Computed values

## amorphous Si3N4 with 4.3 NH2 and 4.3 NH per nm², surface N atom (bonded to H and 2 Si, and to Al of the adsorbate; 0.9 Å below the adsorbate-free surface's top heavy atom) beside intact adsorbed AlMe2Cl, coverage 0.86 per nm²
HSE06 ΔSCF on r2SCAN+rVV10 geometries results
remark: its lab check passed, but had no case like this; one small patch, and a learned potential made the glass; the surface is metastable, as it has a lower form
nitrogen 1s ionisation energy referred to the adsorbate-free surface's vacuum level after calibration against a single measured line: 402.29 eV
N 1s core-level shift with respect to the substrate line: 1.21 eV